When a FeB-type hafnium monosilicide(100) slab (film thickness 6.8 Å) is calculated with PBEsol (remark: doubtful: the k-mesh, or the interpolation on it, may be too coarse), the density of states within about 0.2 eV of the Fermi energy is 0.466 states/eV per atom. We ran PBEsol on a diamond-cubic germanium(111) slab (hydrogen-terminated film, 13.1 Å thick) and found that its z_max − z_min of the non-H nuclei in the slab is 10.56 angstrom and its shortest distance between non-H atoms is 2.449 angstrom. We ran PBE on CoNi2Si3Ge3 in Imm2 and found that its density is 6.150 g/cm3, its ⟨dNN⟩ is 2.396 angstrom, its cell length a is 3.943 angstrom, its b lattice parameter is 11.79 angstrom, its length of lattice vector c is 5.556 angstrom and its average distance between Si and its 4 nearest neighbours is 2.409 angstrom. We ran PBEsol on the (001) surface of MoPt in Pmma (19.7 Å film) and found that its work function Φ is 5.2 eV. When Cs2SnBr2I4 in No. 139 is calculated with revPBE (remark: doubtful: it includes the strain energy of another functional's geometry), the ΔHf is -1.1 eV/atom. When InGa3AlAs5 in Cm is calculated with PET-OMAD-S (machine-learned potential), the V/N is 24 A^3/atom. We ran r2SCAN+D4 on Au3CuIn2 in No. 99 and found that its density of states within about 0.2 eV of the Fermi energy is 0.283 states/eV per atom. We ran PBEsol on a TiMoN2(11-20) slab in No. 187 (film thickness 4.3 Å) and found that its ⟨dNN⟩ is 1.963 angstrom, its slab thickness between the outermost nuclei is 2.773 angstrom and its shortest nearest-neighbor distance is 1.923 angstrom. When In2AlP2Sb in No. 107 is calculated with r2SCAN, the ΔHf is -0.1 eV/atom. When a 2D sheet of Bi3SbTe6 in No. 8 (2 ML) is calculated with LDA, the conduction band minimum below the vacuum level is 4.7 eV. When Ti4CoIr3Sb4 in No. 215 is calculated with PET-OMat-S (machine-learned potential), the ΔHf is -0.8 eV/atom. We ran PBE on SrPtAs in No. 194 and found that its ΔHf is -1.0 eV/atom.